First-principles data

According to r2SCAN, Ni₂Co in C2/m, monoclinic has a smallest cobalt–cobalt separation d_min of 2.28 Å and a nearest-neighbour Co–Ni distance of 2.34 Å. At the r2SCAN level, Ga₂Zn₅Ag₅ in C2/m, monoclinic shows a nearest-neighbour Ag–Zn distance of 2.73 Å, a nearest-neighbour Zn–Ga distance of 2.74 Å and a nearest-neighbour Ag–Ga distance of 2.76 Å.